Calculated properties

[r2SCAN+D3(BJ)] MoTiNbS6 (space group P3m1), +1% biaxial strain in the (0001) plane (remark: doubtful: the average over energy may be far from the value at the Fermi level itself, and can even change the other way): density of states within about 0.2 eV of the Fermi level = 0.461 states/eV per atom
[r2SCAN+rVV10] SnPtLi (space group F-43m): density of states within about 0.2 eV of the Fermi level = 0.435 states/eV per atom, mean Fermi velocity = 8.967 10⁵ m/s